According to r2SCAN+D3(BJ), a Zr atom occupying a Ta lattice site in 2H-tantalum(IV) selenide (P6<sub>3</sub>/mmc) (4.17% Zr) (remark: doubtful: the cells may differ in a second way, such as a distortion that only some of them made, so their differences needn't come from the stated change) has a DOS near E<sub>F</sub> (about ±0.4 eV) of 0.542 states/eV per atom. According to r2SCAN+D3(BJ), neutral interstitial Cu in Ga<sub>6</sub>AlPAs<sub>6</sub> (R3m) (42-atom cell, from the pure elements) (remark: doubtful: it includes the strain energy of another functional's geometry) has a defect formation enthalpy ΔH<sub>f</sub> of 2.19 eV. At the SevenNet-l3i5+D3(BJ) (machine-learned potential) level, a neutral Lu antisite on the K site in potassium lutetium oxide KLuO<sub>2</sub> (R-3m) (28-atom cell, from the pure elements) shows a defect formation enthalpy ΔH<sub>f</sub> of 2.24 eV. According to HSE, neutral interstitial Ga in Sr<sub>2</sub>Au<sub>4</sub>Ga<sub>3</sub>Al intermetallic (P-4m2) (30-atom cell) has a DOS near E<sub>F</sub> (about ±0.4 eV) of 0.339 states/eV per atom. According to GGA-PBEsol, the (100) face of scandium iron arsenide ScFe<sub>4</sub>As<sub>2</sub> (P4<sub>2</sub>/mnm) (10.4 Å film) has a vacuum work function of 4.58 eV. According to r²SCAN, a Cl atom occupying an O lattice site in strontium lanthanum aluminum oxide SrLa<sub>2</sub>AlO (P2/m) (1 in 6) (remark: doubtful) has a substitutional energy of 3.72 eV. At the LDA level, the (100) face of magnesium lanthanum silver silicide MgLaAgSi<sub>2</sub> (I-4m2) (6.4 Å film) shows a calculated VBM–CBM gap of 0.00 eV. At the mBEEF level, a S atom occupying an O lattice site (next to 3 Cr and 2 Mg) in magnesium chromite (Cmcm) (1 in 24) (remark: not the ground state) shows a total spin magnetic moment of the cell of 36 μ_B and a largest on-site spin moment of 2.940 μ_B. According to GGA-PBEsol, the (10-10) face of TbPdIn intermetallic (P-62m) (6.6 Å film) has a vacuum work function of 3.11 eV. According to GGA-PBEsol, RhMnBaP2 (I-4m2) (remark: without LO-TO splitting) has a maximum zone-center phonon frequency (no LO-TO splitting) of 403 1/cm. According to HSE, the neutral O vacancy (site 3 of 3) in lanthanum hafnium oxide La<sub>2</sub>HfO<sub>5</sub> (C2/c) (48-atom cell) has a calculated largest energy gap near the Fermi level of 3.420 eV and a calculated E<sub>LUMO</sub> − E<sub>HOMO</sub> of 1.456 eV. At the vdW-DF2 level, the Ga<sub>2</sub>GeTe(110) surface (I-42d) (16.8 Å film) shows a calculated VBM–CBM gap of 0.38 eV. At the MACE-MPA-0 (machine-learned potential) level, the (010) surface of Fe2Hf3Si4 (C2/m) (3.9 Å film) shows a surface formation energy of 2.03 J/m2. According to GGA-PBEsol, the iron chromium selenide FeCr<sub>2</sub>Se<sub>4</sub> (C2/m) has an atomic volume of 16.8 Å³/atom. At the r²SCAN level, the yttrium copper selenide Y<sub>2</sub>CuSe (Cmcm) shows a cell length a of 3.966 Å, a b of 22.72 Å, a unit-cell parameter c of 4.087 Å, a density of 5.777 g/cm^3, a ⟨d<sub>NN</sub>⟩ of 2.821 Å and a shortest interatomic contact of 2.654 Å. According to HISS, a Ga atom occupying an In lattice site (site 4 of 4) in In<sub>2</sub>BAs<sub>3</sub> (P3m1) (1 in 16) has a calculated E<sub>LUMO</sub> − E<sub>HOMO</sub> of 0.046 eV.